PBEsol (partly with r²SCAN force constants) + T-matrix and Boltzmann transport gives the Pd_Si defect in 4H-SiC (polytype 4H, Si h-site, defect charge -1, spin 2S = 3, no carrier-phonon scattering, orientational average) (remark: the same calculation in r2SCAN missed its lab check on dopants that give free carriers; the defect's scattering is probably a little low; leaves out scattering by the defect's spin or reorientation; from a small supercell, whose images affect the defect strongly) a κ_lat(300 K) at a defect concentration of 1×10¹⁷ cm⁻³ of 419 W/m·K, a lattice thermal conductivity at 300 K for a defect concentration of 1 × 10¹⁸ cm⁻³ of 385 W/m·K, a 300 K lattice thermal conductivity at a defect density of 1E19 cm-3 of 298 W/m·K and a κ_latt(300 K) at a defect concentration of 1×10²⁰ cm⁻³ of 153 W/m·K.